crystal  symmetry  method  remark  result
CdPt3  Pm-3m  DFT (PBEsol)  -  average volume per atom 15.8 Å3/atom
NbRuCoAl  P4mm  DFT (PBEsol)  without LO-TO splitting  top zone-centre optical mode 381 cm-1